Computed values

Q: What does r2SCAN give for PdAg3N (space group Pm-3m)?
A: The density is 9.614 g/cm3, the average nearest-neighbour interatomic distance is 2.300 Å, the length of lattice vector a is 4.249 Å and the average distance from the Ag site to its 2 nearest neighbors is 2.124 Å.

Task: estimate the r2SCAN result for PtPb3SeTe3 (space group R3m).
Answer: density 8.960 g/cm3, average nearest-neighbour interatomic distance 2.966 Å, length of lattice vector a 4.198 Å, cell parameter along the c axis 46.56 Å and average distance from the Pt site to its 6 nearest neighbors 2.776 Å

Q: What does r2SCAN give for NbMo7C4 (space group P3m1)?
A: The density is 8.880 g/cm3, the average nearest-neighbour interatomic distance is 2.116 Å, the length of lattice vector a is 6.130 Å, the cell parameter along the c axis is 4.670 Å, the mean separation ⟨d⟩ between molybdenum and its 3 closest neighbors is 2.116 Å and the mean separation ⟨d⟩ between niobium and its 3 closest neighbors is 2.158 Å.

Task: estimate the r2SCAN result for half-Heusler ScPtSb (space group F-43m) (biaxially strained by -1% in the (110) plane).
Answer: density 9.472 g/cm3, average nearest-neighbour interatomic distance 2.730 Å, minimum distance from Sc to its nearest neighbors 2.729 Å, longest Sc bond length in the first coordination shell 2.753 Å and (110) out-of-plane strain 0.782 %

Q: What does r2SCAN give for BeZnTeS (space group Cm)?
A: The density is 4.669 g/cm3, the average nearest-neighbour interatomic distance is 2.267 Å, the length of lattice vector a is 12.69 Å, the unit-cell parameter b is 3.902 Å, the cell parameter along the c axis is 6.828 Å and the conventional unit-cell parameter β is 99.92 °.

Q: What does r2SCAN give for HfAuAl (space group P-6m2)?
A: The density is 12.44 g/cm3, the average nearest-neighbour interatomic distance is 2.699 Å, the length of lattice vector a is 4.411 Å, the cell parameter along the c axis is 3.189 Å and the smallest separation between any gold atom and another atom is 2.547 Å.

Q: What does r2SCAN give for LiHfIrPb (space group F-43m)?
A: The density is 14.09 g/cm3, the average nearest-neighbour interatomic distance is 2.818 Å, the length of lattice vector a is 6.508 Å and the average distance from the Pb site to its 8 nearest neighbors is 2.818 Å.

Task: estimate the HSE06 result for Pb4Se3Te (space group C2/m).
Answer: density 8.091 g/cm3, average nearest-neighbour interatomic distance 3.108 Å, length of lattice vector a 14.68 Å, unit-cell parameter b 4.423 Å, cell parameter along the c axis 7.658 Å and conventional unit-cell parameter β 99.97 °

Q: What does r2SCAN give for LiCdBiF6 (space group P3)?
A: The density is 6.872 g/cm3, the average nearest-neighbour interatomic distance is 2.169 Å, the length of lattice vector a is 5.745 Å, the cell parameter along the c axis is 3.739 Å and the average distance from the Cd site to its 9 nearest neighbors is 2.397 Å.

Task: estimate the r2SCAN+D3(BJ) result for Au4S4IBr3 (space group P1).
Answer: density 6.853 g/cm3, average nearest-neighbour interatomic distance 2.324 Å, length of lattice vector a 5.790 Å, unit-cell parameter b 7.534 Å, cell parameter along the c axis 7.547 Å and nearest-neighbor distance averaged over Br atoms 2.469 Å

Task: estimate the PBEsol result for ZnSe (space group Fm-3m).
Answer: density 6.568 g/cm3, average nearest-neighbour interatomic distance 2.633 Å, length of lattice vector a 5.265 Å and smallest separation between any zinc atom and another atom 2.633 Å
When ZnSe (zincblende, F-43m) is measured, the density is 5.27 g/cm³.

Q: What does r2SCAN give for BaCaAu2P2 (space group P-3m1)?
A: The density is 7.579 g/cm3, the average nearest-neighbour interatomic distance is 2.760 Å, the length of lattice vector a is 4.343 Å, the cell parameter along the c axis is 8.492 Å and the average distance from the Au site to its 3 nearest neighbors is 2.509 Å.